DFT results

Crystal; Case; Method; Conduction band minimum below the vacuum level [eV]
GaAl2As3; (010)-oriented film, ~12 Å slab cut parallel to the {110} planes of the cubic parent structure; HSE06@PBE; 3.84